Simulation summary

Calculations on neutral zinc on the yttrium site in Mg3Y3AgZn2 (space group P31m, trigonal) (27-atom supercell) with BEEF-vdW yield a DOS within ~0.4 eV of EF of 0.797 states/eV per atom.
Calculations on Sr2SbBr (space group I41/amd, tetragonal) with DFT-HSE06 yield a single-crystal elastic constant C44 of 12.76 GPa, a Poisson's ratio (Voigt–Reuss–Hill average) of 0.230, an isotropic aggregate VP of 3.276 km s⁻¹, a polycrystalline shear wave velocity of 1.941 km s⁻¹ and a ΘD (elastic) of 192.4 K.
With DFT-HSE06, we obtain for a nitrogen-for-phosphorus substitution in Ga4Al2PAs5 (space group R3, rhombohedral) (1-in-4 replacement) (remark: doubtful: it includes the strain energy of another functional's geometry) a substitution energy of 1.37 eV.
Calculations on neutral nitrogen on the carbon site in Y4CNO2 (space group I4/mmm, tetragonal) (32-atom supercell) with DFT-r2SCAN yield a DOS within ~0.4 eV of EF of 0.208 states/eV per atom.
Calculations on a (110)-oriented Pd2B surface (space group Pnnm, orthorhombic) (3.5 Å slab) with DFT-r2SCAN yield a mean distance to the closest neighbouring atom of 2.079 Å, a vertical distance between the film's topmost and bottommost nuclei of 2.725 Å and a minimum atomic pair distance r_min of 2.076 Å.
With r2SCAN+rVV10, we obtain for Cu substituting for Te (site 3 of 3) in α-As2Te3 (space group C2/m) (1 in 18) a theoretical maximum gap around the Fermi energy of 0.424 eV and a theoretical energy gap between occupied and unoccupied states of 0.000 eV. Measurements on undoped As2Te3 (monoclinic, C2/m) find a band gap of 1.0 eV (0 K).
With DD-r2SCANH, we obtain for a silicon-for-germanium substitution in ZrGeO4 (space group C2/c, monoclinic) (1-in-4 replacement) a theoretical maximum gap around the Fermi energy of 6.504 eV and a theoretical energy gap between occupied and unoccupied states of 6.504 eV.
With PET-OMat-S (machine-learned potential), we obtain for a copper-for-platinum substitution in Ca3PtZn3 (space group P-1, triclinic) (1-in-4 replacement) a substitution energy of 1.76 eV.
With DFT-HSE06, we obtain for a rhodium-for-titanium substitution in C54 TiSi2 (space group Fddd, orthorhombic) (Rh doping level: 12.5%) a DOS within ~0.4 eV of EF of 0.304 states/eV per atom.
With SOGGA, we obtain for Nb substituting for Ni in B2 NiAl (space group Pm-3m) (1 in 16) a DOS within ~0.4 eV of EF of 0.525 states/eV per atom.
With r2SCAN+D3(BJ)-ATM, we obtain for P substituting for B in Ba2Pd6BAs (space group R-3m) (1 in 4) (remark: doubtful: it includes the strain energy of another functional's geometry) a substitution energy of -1.29 eV.
Calculations on Sc3Cu4Si2 (space group P-62m, hexagonal) with MACE-MPA-0 (machine-learned potential) yield a formation enthalpy of -0.53 eV/atom.